## CuCdAlTe3 [Cm], (010) surface, 4.3 Å film
HISS results
calculated Eg: 2.91 eV

## ordered ZnSe0.5Te0.5 [P3m1, #156], Sb_Zn (next to 1 Se and 3 Te), site fraction 1/18
r²SCAN+D4 results
calculated largest energy gap near the Fermi level: 0.869 eV
calculated ε(lowest unoccupied) − ε(highest occupied): 0.000 eV
experimental value: undoped ZnSe0.5Te0.5 (alloy, F-43m): band gap 2.12 eV

## W8Mo [I4/mmm], neutral N interstitial, 27-atom cell, W-rich
GGA-PBEsol results
remark: doubtful
defect formation enthalpy ΔHf: 1.06 eV

## TiMo3S2Se6 [P3m1, #156], Va_S (q = 0) (site 2 of 2), vs. pure elements, 48 atoms/cell
MS-PBEl results
remark: doubtful: it includes the strain energy of another functional's geometry
defect formation enthalpy ΔHf: 3.07 eV

## Zr4O [Pm-3m]
AM05 results
density of states within about 0.4 eV of the Fermi energy: 0.850 states/eV per atom

## Sr2PtAuN [P4/mmm, #123], Va_Au (q = 0), 30 atoms per supercell
r²SCAN results
avg. 1NN radial relaxation around the defect (+ outward, − inward): 0.017 angstrom
maximum host-atom displacement: 0.031 angstrom

## BaMg5Al2 [Immm]
r²SCAN results
density of states within about 0.4 eV of the Fermi energy: 0.396 states/eV per atom

## W2MoS5Te [P3m1, #156], Va_Mo (q = 0), 36 atoms per supercell
r²SCAN+D3(BJ) results
avg. 1NN radial relaxation around the defect (+ outward, − inward): 0.024 angstrom
maximum host-atom displacement: 0.067 angstrom

## Eu2PBr [R-3m], (11-20) surface, 8.4 Å film
r²SCAN results
remark: doubtful
density of states within about 0.2 eV of the Fermi energy: 1.850 states/eV per atom

## Sc5Ir3 [P63/mcm], neutral Ir vacancy, 32-atom cell, Sc-rich
MACE-MPA-0 (machine-learned potential) results
defect formation enthalpy ΔHf: 0.12 eV

## CaNi3Sb2(100) [C2/m, #12], 21.3 Å thick layer
HSE results
calculated Eg: 0.00 eV

## CoSn2 [I4/mcm, #140], Pt_Sn, site fraction 1/16
optB88-vdW results
remark: doubtful: it includes the strain energy of another functional's geometry
substitution energy: -0.17 eV